Computed values

Within r2SCAN+rVV10, Mg3Sb2 (P-3m1) is found to have a calculated band gap of 0.56 eV. As measured, it has a band gap of 0.82 eV (α, 298 K).